Calculated properties

Crystal	System	Functional	Isotropic ¹⁷O hyperfine coupling a [MHz]	Axial ¹⁷O hyperfine coupling b (A∥ = a + 2b) [MHz]	Quadrupole coupling eQVzz/h of ¹⁷O [MHz]	Field-gradient asymmetry η	Net spin on the atom (in its Voronoi cell) [electrons]	Net s spin on the atom (in its PAW sphere) [electrons]
baddeleyite-type hafnia	Zr_Hf–Sr_Hf, charge -1, spin 1/2, about C1 symmetry, nucleus: O with 1 O at 2.09 Å and 4 Hf at 2.18 to 2.42 Å, 2.09 Å from the atom with the most spin	HSE	-81.4	-65.8	-6.21	0.07	0.402	0.012